* Bi3SBr7 (P3m1): r²SCAN+rVV10 shifted to the HSE06 gap photon energy at which the direct absorption coefficient reaches 1 μm⁻¹ 3.22 eV, computed excess of the optical onset over the energy gap 0.25 eV, photon energy at which the direct absorption coefficient reaches 10 μm⁻¹ 3.50 eV, α_dir(589 nm) 0.00 per μm, maximum theoretical PV efficiency for a 0.5-micrometer-thick absorber (direct absorption only) 2.5 %
* InBiSr₂S₅ (Cmc2₁, no. 36): r²SCAN+rVV10 formation energy from the elements -1.5 eV per atom
* SnIn₂SrO₆ (R3, no. 146): r2SCAN formation energy from the elements -2.1 eV per atom
* LaIBrF (R3m, no. 160): r2SCAN r2SCAN band gap before spin-orbit correction 3.28 eV
* BaB₂O₅H₂ (P2/c, no. 13): r2SCAN r2SCAN band gap before spin-orbit correction 5.55 eV
* Tl₂Co(SeO₄)₂·6H₂O (P2₁/c, no. 14): HSE06 computed band gap Eg 4.7 eV
* In₂YCa₂ (P4/mbm, no. 127): r2SCAN magnetization M 0.1 μ_B/atom
* Co₃NiTlO₈ (C2/m, no. 12): r²SCAN+U mean atomic volume 12 Å³ per atom
* MgSb2F12 (C2): r²SCAN+rVV10 shifted to the HSE06 gap photon energy at which the direct absorption coefficient reaches 1 μm⁻¹ 6.94 eV, computed excess of the optical onset over the energy gap 0.04 eV, photon energy at which the direct absorption coefficient reaches 10 μm⁻¹ 7.64 eV, α_dir(589 nm) 0.00 per μm, maximum theoretical PV efficiency for a 0.5-micrometer-thick absorber (direct absorption only) 0.0 %
* RuCs₂Te₃O₁₂ (R-3m, no. 166): r2SCAN NN Te–O separation 1.90 Å, NN Ru–O separation 1.98 Å, NN Cs–O separation 3.07 Å
* Na3Al(BO3)2 (P-3m1): r2SCAN Al 3p electron count per atom (filled states) 0.8, mean energy of the filled aluminum 3p states measured from the valence band edge -5.63 eV, B 2p electron count per atom (filled states) 1.1, mean energy of the filled boron 2p states measured from the valence band edge -5.17 eV, O 2p electron count per atom (filled states) 5.1, mean energy of the filled oxygen 2p states measured from the valence band edge -3.36 eV
* VPO₄F (P-1, no. 2): r²SCAN+U hole effective mass at 26° from the a axis 4.2 m_e, hole effective mass along a direction 8° from [10−1] 7.8 m_e
* MgRb₄As₂ (R-3m, no. 166): r²SCAN+rVV10 electron effective mass 0.24 m_e
* MgMnCo2 (P4/mmm): r2SCAN average atomic basin volume of magnesium from Bader analysis 5.4 Å3, average atomic basin volume of manganese from Bader analysis 11.5 Å3, average atomic basin volume of cobalt from Bader analysis 17.5 Å3
* SnNi₆Y₁₂ (Im-3, no. 204): r2SCAN orbital-resolved DOS at EF for Y 4d (eV⁻¹ per Y atom) 0.85, orbital-resolved DOS at EF for Ni 3d (eV⁻¹ per Ni atom) 0.43, orbital-resolved DOS at EF for Sn 5s (eV⁻¹ per Sn atom) 0.015, orbital-resolved DOS at EF for Sn 5p (eV⁻¹ per Sn atom) 0.36
* Co2(CO3)Cl2 (P21/m): r²SCAN+U+rVV10 b-axis hole effective mass 6.1 m_e, hole eff. mass (a direction) 8.4 m_e